DFT results

- free pair of neutral beryllium and neon atoms, lowest electronic state found, relative to the separate atoms: scalar-relativistic Hartree-Fock (remark: not checked against measurements) E_int at R = 0.6 Å 82.94 eV, E_int at R = 0.7 Å 46.81 eV, E_int at R = 0.8 Å 26.76 eV, E_int at R = 0.9 Å 15.64 eV, E_int at R = 1 Å 9.454 eV, E_int at R = 1.1 Å 6.005 eV
- reaction AlH3Cl* + Rh(CO)2* → RhH(CO)2* + AlH2Cl* on the Al/Rh-terminated RhAl(110) surface: RPBE//rev-vdW-DF2 (remark: the saddle has no imaginary mode on a rigid slab) E_act vs. separately adsorbed reactants 0.90 eV
- anatase-phase TiO2 in which zirconium replaces 1 of the titanium atoms in 8 formula units, (101) film at +2% biaxial strain, space group P1, the ideal anatase cell's axes, single domain at 0 K and fixed strain: LDA (remark: the same calculation in r2SCAN+rVV10 missed its lab check; the cell is polar, so this may be a frozen ferroelectric's response) effective out-of-plane k value over ±1 MV/cm 45.8, induced out-of-plane polarisation at a field of 1 MV/cm, in the stiffer sense 3.90 μC/cm2, out-of-plane energy storage density at 1 MV/cm (stiffer polarity) 1.93 J/cm³
- double hexagonal close-packed La, r2SCAN structure: HSE06 (remark: the structure isn't fully relaxed; the lattice has imaginary phonons at 295 K in one or more functionals) a-axis ρ₀λ figure of merit in the constant-mean-free-path approximation 13.5 ×10⁻¹⁶ Ω m², ρ₀λ product along c (constant mean free path approximation) 11.5 ×10⁻¹⁶ Ω m², resistivity times electron mean free path (same λ for all states, from the directional mean of the conductivity) 12.8 ×10⁻¹⁶ Ω m²
- Ga-doped wurtzite ZnO with Ga on 4.17% of cation sites and charge-compensating vacancies on 2.08% of cation sites, stress-free, one quasi-random Zn45Ga2O48 cell, single domain: r2SCAN (remark: not checked against measurements) elastic tensor component C11 199 GPa, elastic tensor component C12 120 GPa, elastic tensor component C13 105 GPa, elastic tensor component C33 207 GPa, elastic tensor component C44 37 GPa
- low-density a-InGaZnO4 (ρ = 5.53 g/cm³), 11 O atoms (those within 4 Å of the defect) at interstitial H (charge -1; as H on metal; nearest metals In at 1.8 Å, In at 2.1 Å, Zn at 2.9 Å, In at 3.4 Å and In at 3.5 Å): r2SCAN (remark: not checked against measurements; a learned potential made the glass; usually not the lowest form at this charge; without the cell's charged background, about 0.2 eV higher per unit of positive charge) mean initial-state O 1s core-level shift (CLS) in binding energy vs. the same atoms without the defect -0.17 eV
- free pair of neutral iron and gallium atoms, lowest electronic state found, positive if the Ga end is positive: scalar-relativistic r²SCAN dipole moment function μ(R) at R = 1.2 Å 0.34 D, dipole moment function μ(R) at R = 1.3 Å 0.24 D, dipole moment function μ(R) at R = 1.4 Å 0.11 D, dipole moment function μ(R) at R = 1.5 Å -0.03 D, dipole moment function μ(R) at R = 1.6 Å -0.16 D, dipole moment function μ(R) at R = 1.8 Å -0.39 D
- a-Al2O3 functionalized with OH at 7.2 groups/nm², C atom (bonded to 3 H and Si; one of 3 alike) of intact adsorbed SiMe3(OH), coverage 0.90 per nm²: PBEsol ΔSCF on r²SCAN+rVV10 geometries (remark: its lab check passed, but had no case like this; one small patch, and a learned potential made the glass; the surface is metastable, as it has a lower form) C 1s XPS peak position on a binding-energy scale zeroed at the adsorbate-free surface's vacuum level and calibrated with one measured line 290.10 eV
- gaseous IrS2⁺, singlet, rearranged, cation of: iridium disulfide: ωB97M-V//ωB97X-D3(BJ) (remark: a ground state's spin is unsure; spin-contaminated) singlet–triplet electronic energy gap (E_T − E_S) 0.04 eV
- glassy SiO2, one CO molecule, at one cell's bottleneck, in a ring of 7 Si and 7 O atoms, centred 2.22 Å from the nearest atom of the undisturbed glass, closest contact O to O 2.55 Å: transition-state theory on r²SCAN+rVV10 (remark: not checked against measurements; a learned potential made the glass; uncertain by an order of magnitude or more; a real film may be far more permeable) log10(P in mol/m/s/Pa) for the given cell, dilute-gas regime, 25 °C -27.2, log10(P in mol/m/s/Pa) for the given cell, dilute-gas regime, 200 °C -22.9, log10(P in mol/m/s/Pa) for the given cell, dilute-gas regime, 400 °C -20.6, log10(P in mol/m/s/Pa) for the given cell, dilute-gas regime, 900 °C -18.2
- NiAl (space group Pm-3m), surface step running in the [010] direction on the (100) facet with aluminum termination, unreconstructed, one layer high, from the vicinal (401) surface with terraces 11.4 Å wide, lowest-energy edge termination in PBEsol at midway chemical potentials, whose least coordinated atom is Al with 8 neighbours, with 0.5 fewer Al atoms per period than the crystal and its terraces would have, for the Al atom with 11 neighbours within 2.98 Å: PBEsol outward relaxation perpendicular to the vicinal surface relative to the bulk-terminated position 0.13 Å, mean signed deviation of bond lengths from their bulk values 0.5 %
- clean C54-TiSi2(001), reaction [C4H9S]* + Ru(tmm)(CO)3 → [C4H9S]Ru(tmm)(CO)2* + CO (Ru(tmm)(CO)3 = tricarbonyl(trimethylenemethane)ruthenium) at a full inhibitor layer of butanethiol (bound by BuSH → C4H9S* + H*; 5.1 per nm²), 1.57 nm² cell, gas at 10 Pa: transition-state theory on r²SCAN+rVV10 (remark: not checked against measurements; a structure isn't fully relaxed; from a constrained structure, not a true saddle; the slab has a lower form; with estimated vibrations) log10 of the frequency factor for reaction of the adsorbed molecule in s⁻¹ at 250 °C 11.4, lg(k/s⁻¹) for the reaction starting from the adsorbed state, 250 °C -33.4
- bcc Mo(110) / 29 O atoms per nm² / hcp Ru(0001) junction, listed from the bottom up, matched at 14:15 surface cells, strained by up to 1.4%, each crystal's close-packed rows turned from the last one's by 11°: r2SCAN (remark: this method missed its lab check; an idealized interface; the parted faces rebuild; a lower structure may exist) work of separation along the weakest cleavage plane 0.84 J/m²
- beta-Ga2O3, Cu interstitial (Cu_i), in the lowest form on its migration path: HSE06 (remark: a rival form or path lies close; not checked against measurements) ΔV_rel (q = +2, E_F = E_V) 13.2 Å³, relaxation volume (charge state +2, electron reservoir at the CBM) 28.0 Å³
- aqueous oxidation of the Si-Si bond of SiF2-Si on an edge of a ten-atom cage cut from silicon and capped with H, as on a (100) face (a cluster model of silicon) by peracetic acid, 3 further explicit waters, etchant at 1 mol/L, multistep oxidation: ωB97M-V/C-PCM//B3LYP-D4 (remark: this method missed its lab check) Gibbs free energy of the reactant complex relative to the separated reactants at 25 °C 32.2 kJ mol⁻¹, free energy of TS1 (Si–O formation with H transfer) relative to the isolated reactants at 25 °C 43.2 kJ mol⁻¹, ΔG_IM relative to the sum of the isolated reactants (adduct intermediate, T = 25 °C) 46.4 kJ mol⁻¹, free energy of the second transition state (Si–O bond forming, Si–Si and O–O bonds breaking, hydrogen transfer) with respect to the isolated reactants at 25 °C 71.5 kJ mol⁻¹, relative free energy of the product complex (PC) at 25 °C, with the sum of the isolated reactants set to zero -495.4 kJ mol⁻¹
- amorphous In-Ga-Zn-O (In:Ga:Zn = 5:1:3), O atom (bonded to 3 In and 1 Zn; 2.53 Å from the defect) at interstitial H (charge +1; as a hydroxyl; nearest metals Zn at 2.2 Å, Ga at 2.4 Å, In at 2.5 Å, In at 2.8 Å and In at 2.9 Å): r2SCAN (remark: such values missed their lab check; a learned potential made the glass) ¹⁷O C_Q 2.28 MHz, asymmetry parameter η of the electric field gradient tensor 0.22
- bare Mo(110) surface, inhibitor layer of 1-octanethiol (bound by OctSH → C8H17S* + ½ H2), 1.54 nm² cell: rev-vdW-DF2//r²SCAN+rVV10 (remark: r2SCAN+rVV10 missed its lab check on layers' densities and losses) saturation uptake per unit area, until sites run out or further molecules gain over 2.0 eV less than the first 5.9 molecules per nm²
- hydrolytic cleavage of the germanium–silicon bond of the SiGe model compound GeH(GeH3)2-SiH3 by H2O in an aqueous medium, 3 further explicit waters, in pure water, an alternative to the lowest path found, direct path with no adduct: PBE0-D3(BJ)/SMD//B3LYP-D4 (remark: this method missed its lab check; ωB97M-V's barriers for Ge and SiGe are far above those from measured etch rates) Gibbs free energy barrier at 25 °C (largest rise from the reactants or any preceding minimum) 197.6 kJ mol⁻¹
- thermal ALD of Rh on Rh(111) from Rh(acetylacetonate)(CO)2, followed by HCOOH, doses: 10 Pa for 2 s then 100 Pa for 10 s, with 5 s purges, acac: acetylacetonate: a mean-field microkinetic model on optB88-vdW//rev-vdW-DF2 (worse than guessing on published processes) (remark: this model missed its lab check; the model has no sink for the precursor's carbon, so any that stays limits growth; saturation is unsure, as dense layers rebuild the surface; no growth of Rh, with solid C favoured; that may be false, as this functional puts deposition too far uphill; not yet steady) net Rh growth per cycle at 100 °C 0.015 atoms/nm²
- a (111) superlattice of perovskite SrTiO3 and CaTiO3, 3 and 1 cation planes in turn, stress-free, space group P1, pseudocubic axes a ≤ b ≤ c, single domain at 0 K and fixed strain: r²SCAN+rVV10 with PBEsol's Born charges and ε∞ (remark: this method missed its lab check; functionals disagree on how polar it is; seems to include a switch that may be irreversible; the cell is polar, so this may be a frozen ferroelectric's response; omits the quantum motion that keeps real SrTiO3 non-polar) out-of-plane dielectric constant between fields of ±1 MV/cm 359, polarization induced by 1 MV/cm (normal to the layers, in the stiffer sense) 8.06 μC/cm², energy density stored at 1 MV/cm (normal to the layers, in the stiffer sense) 3.63 J/cm³, polarization induced by 1 MV/cm (normal to the layers, in the softer sense) 55.42 μC/cm², energy density stored at 1 MV/cm (normal to the layers, in the softer sense) 3.71 J/cm³
- clean (100) surface of TiN, reaction [C2H5O]* + MoCl5 → Cl* + [C2H5O]MoCl4 at a full inhibitor layer of ethanol (bound by EtOH → C2H5O* + ½ H2; 6.7 per nm²), less one molecule per cell,, 1.78 nm² cell, gas at 10 Pa: transition-state theory on rev-vdW-DF2//r²SCAN+rVV10 (remark: not checked against measurements; no saddle was found; the products lie above the transition state; with estimated vibrations) log10 of the reactive uptake coefficient at 400 °C 0.0
- indium zinc oxide (amorphous, 1 In per 3 Zn), In atom (bonded to 6 O; 3.85 Å from the defect) at interstitial H (charge +1; as a hydroxyl; nearest metals Zn at 2.4 Å, Zn at 2.4 Å, Zn at 2.4 Å, In at 2.5 Å and In at 2.7 Å): LAK on r²SCAN geometries (remark: such values missed their lab check, which had only other elements; a learned potential made the glass) C_Q(¹¹⁵In) -139 MHz
- bare Cu(110) surface, reaction H2 → H* + H*, 1.08 nm² cell: optB88-vdW//r²SCAN+rVV10 (remark: r2SCAN+rVV10 missed its lab check on barriers) activation barrier relative to the adsorbed state 0.57 eV, energy of the transition state with respect to the separated reactants 0.59 eV
- polar Pca2₁ phase of Hf0.5Zr0.5O2 with 3.12 cat.% Ca and compensating vacancies on 1.56% of O sites, clamped to the polar phase's (111) plane at -3% biaxial strain, in its own lowest orientation, one quasi-random Zr16Hf15CaO63 cell: r²SCAN+rVV10 (remark: not checked against measurements) ΔE vs. polar Pca21 film -0.3 meV per formula unit